Computed values

HISS run on baddeleyite-type HfO₂, Hf-site Mn, net spin 4 μB at charge +1 and 3 μB at charge 0 (remark: the spin is unsure; such values missed their lab check) finished: emission width at 0 K (electron capture at charge +1) = 0.56 eV
r²SCAN on r²SCAN+rVV10 geometries run on clean Mo(110) surface, surface Mo atom (bonded to 2 H and 10 Mo; 0.1 Å above the adsorbate-free surface's top heavy atom) beside intact adsorbed H2, coverage 0.89 per nm² (remark: at best metastable, as a reacted form is lower) finished: Bader charge of Mo (ground state) = 0.08 e, Bader charge of Mo (with the core hole, counting its charge) = -0.37 e
r²SCAN on HSE06 geometries run on zinc-blende Si₀.₅Ge₀.₅, vacant Ge site neighboring F in an interstitial position, an ordered alloy, charge -2, spin 1/2, about Cs symmetry, nucleus: Si with 4 Ge at 2.39 to 2.41 Å, 2.39 Å from the atom with the most spin, mean of 2 alike finished: net spin on the atom (in its Voronoi cell) = 0.028 electrons
r²SCAN on HSE06 geometries run on zinc-blende BN, vacant B site neighboring a vacant N site, charge -1, spin 1/2, about Cs symmetry, nucleus: B with 4 N at 1.48 to 1.60 Å, 3.04 Å from the atom with the most spin, mean of 2 alike (remark: in a test radical the isotropic part was over 25% off the all-electron value) finished: isotropic ¹¹B hyperfine coupling a = -4.73 MHz, axial ¹¹B hyperfine coupling b (A∥ = a + 2b) = 0.67 MHz